Sn on Se's site in rock-salt PbSe in Fm-3m (with the pure elements as reservoirs) was studied in HSE (remark: not checked against measurements), where its formation energy in the +4 charge state with the Fermi level at the valence band maximum equals 1.69 eV. Li_i in sphalerite (zinc sulphide) (growth conditions chosen to minimise the dopant's formation energy, Li chemical potential -1.28 eV referenced to the element) was studied in r²SCAN with HSE06 band edges + a hydrogenic model with r²SCAN's band mass (remark: a lower state may be missing; not checked against measurements), where its formation energy in the 0 charge state with the Fermi level at the valence band maximum equals 2.14 eV.